DFT results

r2SCAN+rVV10 shifted to the HSE06 gap predicts that Cs2La2ZrSe6 (C2/m) has a refractive index at 589 nm normal to the ab plane of 2.36, a refractive index na at 589 nm of 2.61 and a refractive index along the b axis at 589 nm of 2.63.
r2SCAN shifted to the HSE06 gap gives Cd2Ti3O8 (C2/m) an index of refraction at 7° to the a-axis for a wavelength of 589 nm of 2.16, a refractive index along the b axis at 589 nm of 2.27 and a refractive index at 589 nm nearly normal to the ab plane of 2.28.
r2SCAN+rVV10 shifted to the HSE06 gap predicts that MnIrO6 (C2) has a refractive index at 589 nm nearly normal to the ab plane of 3.37, an index of refraction at 10° to the a-axis for a wavelength of 589 nm of 4.24 and a refractive index along the b axis at 589 nm of 4.27.
r2SCAN+rVV10 shifted to the HSE06 gap gives C8H8N8O7 (P-1) a refractive index at 589 nm in a direction 30° from the b axis of 1.56, an index of refraction at 57° to the a-axis for a wavelength of 589 nm of 2.16 and a refractive index n for 589 nm light polarised at 32° to the c axis of 2.26.
r2SCAN+rVV10 shifted to the HSE06 gap predicts that YPmCl3 (C2/m) has a refractive index along the b axis at 589 nm of 2.34, an index of refraction at 21° to the a-axis for a wavelength of 589 nm of 1.73 and a refractive index n for 589 nm light polarised at 48° to the c axis of 2.67.
r2SCAN+rVV10 shifted to the HSE06 gap gives PaAgK2Se4 (P2/m) a refractive index along the b axis at 589 nm of 2.66, a refractive index at 589 nm nearly normal to the ab plane of 2.52 and an index of refraction at 8° to the a-axis for a wavelength of 589 nm of 3.55.
r2SCAN shifted to the HSE06 gap predicts that UBa2Li2N4 (C2/m) has a refractive index n for 589 nm light polarised at 16° to the c axis of 2.88, a refractive index along the b axis at 589 nm of 3.23 and an index of refraction at 37° to the a-axis for a wavelength of 589 nm of 3.33.
r2SCAN shifted to the HSE06 gap predicts that Cu2AsO5 (Cmcm) has a refractive index na at 589 nm of 3.07, a refractive index along the b axis at 589 nm of 2.98 and a refractive index n in the crystallographic c direction at λ = 589 nm of 2.89.
r2SCAN shifted to the HSE06 gap + SOC gives TlMgPO4·6H2O (Pmn21) a refractive index na at 589 nm of 1.62, a refractive index along the b axis at 589 nm of 1.62 and a refractive index n in the crystallographic c direction at λ = 589 nm of 1.63.
r2SCAN+U shifted to the HSE06 gap predicts that Na2Co(HPO3)2 (P212121) has a refractive index na at 589 nm of 1.63, a refractive index along the b axis at 589 nm of 1.63 and a refractive index n in the crystallographic c direction at λ = 589 nm of 1.62.
r2SCAN shifted to the HSE06 gap + SOC gives PaS2I (Pmmn) a refractive index na at 589 nm of 3.30, a refractive index along the b axis at 589 nm of 3.27 and a refractive index n in the crystallographic c direction at λ = 589 nm of 3.56.
r2SCAN+rVV10 shifted to the HSE06 gap gives C2H7O8PSr (P2_1/c) an index of refraction at 7° to the a-axis for a wavelength of 589 nm of 1.57, a refractive index along the b axis at 589 nm of 1.63 and a refractive index at 589 nm nearly normal to the ab plane of 1.64.
r2SCAN shifted to the HSE06 gap predicts that MgSnC2O6 (R-3) has a n⊥c (λ = 589 nm) of 2.01 and a refractive index n in the crystallographic c direction at λ = 589 nm of 1.78.
r2SCAN+rVV10 shifted to the HSE06 gap predicts that Zr3Cs4Se14 (C2/c) has a refractive index n for 589 nm light polarised at 7° to the c axis of 2.63, a refractive index along the b axis at 589 nm of 2.70 and a n(589 nm) nearly ⊥ bc of 3.11.
r2SCAN+rVV10 shifted to the HSE06 gap gives Cd5SeS4 (R3m) a n⊥c (λ = 589 nm) of 2.54 and a refractive index n in the crystallographic c direction at λ = 589 nm of 2.62.
r2SCAN+rVV10 shifted to the HSE06 gap predicts that ScBiBa2S5 (Cmc2_1) has a refractive index na at 589 nm of 2.89, a refractive index along the b axis at 589 nm of 2.96 and a refractive index n in the crystallographic c direction at λ = 589 nm of 3.00.
r2SCAN+rVV10 shifted to the HSE06 gap predicts that PuLa3Rb4Se8 (R-3m) has a n⊥c (λ = 589 nm) of 2.27 and a refractive index n in the crystallographic c direction at λ = 589 nm of 2.12.
r2SCAN+rVV10 shifted to the HSE06 gap predicts that Ag2BaGeSe2S2 (C2) has a n(589 nm) nearly ⊥ bc of 2.57, a refractive index n for 589 nm light polarised at 5° to the c axis of 2.84 and a refractive index along the b axis at 589 nm of 2.85.
r2SCAN+rVV10 shifted to the HSE06 gap gives C19H14F3OP (P-1) an index of refraction at 27° to the a-axis for a wavelength of 589 nm of 1.75, a refractive index at 589 nm in a direction 20° from the b axis of 1.82 and a refractive index n for 589 nm light polarised at 48° to the c axis of 1.86.
r2SCAN shifted to the HSE06 gap gives MoBaN3 (C2/m) a n(589 nm) nearly ⊥ bc of 3.66, a refractive index along the b axis at 589 nm of 2.46 and a refractive index n for 589 nm light polarised at 4° to the c axis of 3.06.
r2SCAN+U shifted to the HSE06 gap predicts that KVP2O7 (P21/c) has an index of refraction at 9° to the a-axis for a wavelength of 589 nm of 1.63, a refractive index along the b axis at 589 nm of 1.67 and a refractive index at 589 nm nearly normal to the ab plane of 1.69.
r2SCAN+U shifted to the HSE06 gap gives CuCoAlO4 (P4122) a n⊥c (λ = 589 nm) of 3.24 and a refractive index n in the crystallographic c direction at λ = 589 nm of 2.87.
r2SCAN shifted to the HSE06 gap predicts that Ca2SiS4 (Ama2) has a refractive index na at 589 nm of 2.25, a refractive index along the b axis at 589 nm of 2.23 and a refractive index n in the crystallographic c direction at λ = 589 nm of 2.27.
r2SCAN shifted to the HSE06 gap predicts that bismuth scandate (Pcca) has a refractive index na at 589 nm of 2.27, a refractive index along the b axis at 589 nm of 2.23 and a refractive index n in the crystallographic c direction at λ = 589 nm of 2.17.